## WRu₃CoSi₅ (space group No. 99)
PBEsol results
volume per atom: 12.3 Å^3/atom

## Sc₈As₄SbPSe₂ (space group No. 12)
r2SCAN results
volume per atom: 21.0 Å^3/atom